1. vacuum-separated HfO₂ (100) slab containing 6 cation planes and constructed from the non-centrosymmetric orthorhombic structure (space group Pca2_1), bulk P along [001], 1 surface oxygen per face per 25 Å² cell replaced, each by 2 fluorine atoms: HSE06 on r²SCAN+rVV10 geometries (remark: not checked against measurements; the k-mesh can miss a band edge) mean electron affinity χ of the two faces, referenced to the bulk conduction band minimum 2.95 eV
2. HfCl4 adsorbed on α-quartz SiO2(10-10) with 7.6 vicinal silanols per nm², coverage 0.76 per nm², intact: ωB97M-V//r²SCAN+rVV10 (remark: the same calculation in r2SCAN+rVV10 missed its lab check) adsorption energy, defined as E(adsorbate/surface) − E(surface) − E(free adsorbate) -1.06 eV